Computed values

Sn3S2Se4 (P3m1, no. 156) by SCAN (remark: doubtful: it includes the strain energy of another functional's geometry) -> energy relative to the P-3m1 order with 33% unlike pairs -0.249 meV/atom
Ba3OS2 (P-3m1), P3m1 order with 33% unlike pairs by DFT (LDA) (remark: doubtful: it includes the strain energy of another functional's geometry) -> energy relative to the P-3m1 order with 33% unlike pairs 0.008 meV/atom
Pb3S2Te (P-3m1, no. 164), P3m1 order with 33% unlike pairs by MACE-MPA-0 (machine-learned potential) -> energy relative to the P-3m1 order with 33% unlike pairs -0.646 meV/atom
Al3SbAs2 (P-3m1, no. 164), P3m1 order with 17% unlike pairs by DFT-HSE06 (remark: doubtful: it includes the strain energy of another functional's geometry) -> energy relative to the P-3m1 order with 33% unlike pairs 0.174 meV/atom
Sn3SeTe2 (P3m1, no. 156), P3m1 order with 33% unlike pairs by RPA@r2SCAN (remark: doubtful: it includes the strain energy of another functional's geometry) -> energy relative to the P-3m1 order with 33% unlike pairs -0.306 meV/atom